We ran r2SCAN on a neutral O vacancy in SrBi6V4O20 [P-1] (site 2i at 0.33 0.91 0.9, O-rich) and found that its ΔE_f without atomic relaxation is 4.28 eV and its change in total magnetization is 0.0 μ_B. When a neutral vacancy on the O sublattice in Ti2Ca3O7 [Cmc21] (lattice site 4a (0 0.32 0.55), μ_O at the O-rich limit) is calculated with r2SCAN, the ΔE_f without atomic relaxation is 6.59 eV and the change in total magnetization is 0.0 μ_B.